PBEsol ΔSCF on r²SCAN+rVV10 geometries run on hydroxylated monoclinic HfO2(-111), with 2.3 terminal OH, 2.3 bridging OH and 2.3 H2O per nm², surface Hf atom (bonded to 6 O, and to O of the adsorbate; 2.0 Å below the adsorbate-free surface's top heavy atom) beside intact adsorbed H2O, coverage 0.76 per nm² (remark: its lab check passed, but had no case like this; less sure for a transition metal in a compound) finished: Hf 4f7/2 chemical shift referenced to the substrate's own Hf 4f7/2 line = 0.25 eV